β-AlLi, biaxially strained by +1% in the (001) plane; DFT (PBEsol); ab-plane ρ × λ: 29.41 10⁻¹⁶ Ω m²; ρλ along the c-axis: 39.91 10⁻¹⁶ Ω m²; total energy per atom referenced to zero strain: 0.519 meV atom⁻¹; mean biaxial stress (tension positive): 0.563 GPa
OSn2 (space group No. 164); DFT (PBEsol); ab-plane ρ × λ: 7.648 10⁻¹⁶ Ω m²; ρλ along the c-axis: 11.85 10⁻¹⁶ Ω m²
Ga2Y (space group No. 191), pressurized to 1 GPa; r2SCAN meta-GGA; ab-plane ρ × λ: 14.22 10⁻¹⁶ Ω m²; ρλ along the c-axis: 18.42 10⁻¹⁶ Ω m²
α-Ti; DFT (PBEsol); ab-plane ρ × λ: 12.31 10⁻¹⁶ Ω m²; ρλ along the c-axis: 9.813 10⁻¹⁶ Ω m²
hcp Mg (space group No. 194), biaxially strained by -3% in the (0001) plane; DFT (PBEsol); ab-plane ρ × λ: 10.27 10⁻¹⁶ Ω m²; ρλ along the c-axis: 8.272 10⁻¹⁶ Ω m²; mean biaxial stress (tension positive): -2.020 GPa
CsCl-type AlRh, uniaxial [111] strain of -1.5%; r2SCAN meta-GGA; ab-plane ρ × λ: 17.29 10⁻¹⁶ Ω m²; ρλ along the c-axis: 17.60 10⁻¹⁶ Ω m²; total energy per atom referenced to zero strain: 3.057 meV atom⁻¹; uniaxial stress σ (positive in tension): -5.005 GPa
Ag3Ga (space group No. 164); DFT (PBEsol); ab-plane ρ × λ: 8.084 10⁻¹⁶ Ω m²; ρλ along the c-axis: 10.80 10⁻¹⁶ Ω m²
CsCl-type AuMg, uniaxial [001] strain of -1.6%; DFT (PBEsol); ab-plane ρ × λ: 8.702 10⁻¹⁶ Ω m²; ρλ along the c-axis: 8.671 10⁻¹⁶ Ω m²; total energy per atom referenced to zero strain: -0.609 meV atom⁻¹; uniaxial stress σ (positive in tension): 0.077 GPa